DFT-r2SCAN predicts that FeCo2RhN (P4/mmm) has a plasma frequency of 3.75 eV, a rms Fermi velocity of 3.18 ×10⁵ m/s, a resistivity times mean free path of 12.4 ×10⁻¹⁶ Ω m², a lowest plasma frequency of 3.60 eV, a highest plasma frequency of 4.03 eV and a resistivity times mean free path along best axis of 10.6 ×10⁻¹⁶ Ω m². r2SCAN+rVV10 shifted to the HSE06 gap predicts that C₁₀H₁₆ClCuN₄S₂ (C2/c, no. 15) has an onset of direct absorption at 1 per μm of 4.34 eV, a theoretical onset above band gap of 0.07 eV, an onset of direct absorption at 10 per μm of 4.35 eV, a direct absorption at 589 nm of 0.00 per μm and an efficiency of an ideal solar cell 0.5 μm thick by direct absorption of 0.0 %. DFT-r2SCAN predicts that BiO₈RuSc₂ (Cmmm, no. 65) has a bulk over shear modulus of 2.25, a longitudinal sound speed of 6.87 km/s, a transverse sound speed of 3.63 km/s, a mean sound speed of 4.06 km/s, a Debye temperature of 525 K and a minimum lattice thermal conductivity of 1.5 W/(m K). DFT-r2SCAN gives the 119Sn Mössbauer effect in Mo₃Nb₃SiSn (R3, no. 146) an isomer shift against CaSnO3 or SnO2 (Sn) of 1.37 mm/s, a quadrupole splitting (Sn) of -0.01 mm/s, a field gradient Vzz (Sn) of 0.136 ×10²¹ V/m² and a field gradient's asymmetry (Sn) of 0.00. r2SCAN+rVV10 gives C₁₆H₁₂I₂MnN₈ (C2/c, no. 15) a field gradient Vzz (Mn) of -0.54 ×10²¹ V/m², a field gradient's asymmetry (Mn) of 0.56, a quadrupole coupling size (Mn) of 4.34 MHz, a highest NQR line (Mn) of 1.23 MHz, a field gradient Vzz (I) of 17.2 ×10²¹ V/m² and a field gradient's asymmetry (I) of 0.18. DFT-r2SCAN predicts that ZrCuIn (P-62m) has a colour CIELAB (L*) of 77, a colour CIELAB (a*) of 0.00, a colour CIELAB (b*) of 1 and a colour CIELAB (C*) of 1. DFT-r2SCAN gives Y2Sc2Sn2C (I4/mmm) a mean Bader basin volume (Y) of 17.5 Å³, a mean Bader basin volume (Sc) of 11.2 Å³, a mean Bader basin volume (Sn) of 43.2 Å³ and a mean Bader basin volume (C) of 17.5 Å³. DFT-r2SCAN predicts that Ca2InSn3 (Cmmm) has an elastic constant (C11) of 74.3 GPa, an elastic constant (C12) of 32.8 GPa, an elastic constant (C13) of 31.0 GPa, an elastic constant (C22) of 60.3 GPa, an elastic constant (C23) of 29.8 GPa and an elastic constant (C33) of 77.1 GPa. DFT-r2SCAN gives CaGe₂Zn₂ (C2/m, no. 12) a mean Bader basin volume (Ca) of 14.5 Å³, a mean Bader basin volume (Zn) of 16.2 Å³ and a mean Bader basin volume (Ge) of 24.4 Å³. DFT-r2SCAN gives Mg4Au3 (R-3m) a colour CIELAB (L*) of 88, a colour CIELAB (a*) of 0.00, a colour CIELAB (b*) of -1 and a colour CIELAB (C*) of 1. r2SCAN+U predicts that NiSiF6 (P-31c) has a nearest neighbours (Si–F) of 1.70 Å and a nearest neighbours (Ni–F) of 2.02 Å. DFT-r2SCAN predicts that ordered ZrGa₀.₅Al₂.₅ (Pbam, no. 55) has an electrons per atom (filled shells, Al 3p) of 2.1 and a band centre from the Fermi level (filled shells, Al 3p) of -4.17 eV. r2SCAN+rVV10 shifted to the HSE06 gap gives At₃Fr₂K (P-3m1, no. 164) a refractive index at long wavelengths of 1.81, an electronic permittivity of 3.27, a refractive index at 589 nm of 1.86, a birefringence at long wavelengths of 0.011, a birefringence at 589 nm of 0.014 and a Abbe number of 20. r2SCAN+rVV10 gives ordered Rb₀.₅Na₀.₅CdSb (P-3m1, no. 164) a quadrupole coupling size (Sb) of 183 MHz and a highest NQR line (Sb) of 54.8 MHz. DFT-r2SCAN predicts that Ca₂PtSn₂ (C2/m, no. 12) has a mean interband ε2 from 800 to 2500 nm of 18. r2SCAN+U gives F₆MnPt (R-3, no. 148) a theoretical band gap of 2.3 eV. r2SCAN+rVV10 predicts that C16H14CdN6 (P21/c) has a hole mass (at 3° from the normal to the ab plane) of 5.1 m_e, a hole mass (along b) of 27 m_e and a hole mass (at 3° from a) of 30 m_e. DFT-r2SCAN gives Mg4Pt7Ga6 (Im-3m) a states at Fermi level with spin-orbit coupling of 0.34 per eV per atom. r2SCAN+rVV10 gives GeNSr₃ (Pm-3m, no. 221) a formation energy of -0.7 eV/atom. DFT-r2SCAN predicts that KVO₂(SeO₄)·3H₂O (P2₁, no. 4) has a mean Bader charge (K) of 0.91 e, a mean Bader charge (V) of 2.30 e, a mean Bader charge (H) of 0.63 e, a mean Bader charge (Se) of 2.98 e and a mean Bader charge (O) of -1.11 e. DFT-r2SCAN gives Ag₄Sr₂Zn₃ (Fmmm, no. 69) a plasma frequency of 4.75 eV, a rms Fermi velocity of 6.29 ×10⁵ m/s, a resistivity times mean free path of 15.3 ×10⁻¹⁶ Ω m², a lowest plasma frequency of 4.52 eV, a highest plasma frequency of 5.14 eV and a resistivity times mean free path along best axis of 13.8 ×10⁻¹⁶ Ω m². r2SCAN+U+rVV10 gives RbTl2VI6 (R3) a Curie temperature of 7.4 K, a mean field temperature of 9.4 K, a Curie Weiss temperature of 9.4 K and a magnon bandwidth of 3.3 meV. DFT-r2SCAN gives ScZnSn2 (P4/mmm) an electrons per atom (filled shells, Sn 5p) of 3.0 and a band centre from the Fermi level (filled shells, Sn 5p) of -3.50 eV. r2SCAN+SOC gives C14H10N4O6Zn (P-1) a valence spin splitting of 0.00 meV, a valence spin splitting coefficient α of 0.00 eV Å, a conduction spin splitting of 0.00 meV and a conduction spin splitting coefficient α of 0.00 eV Å.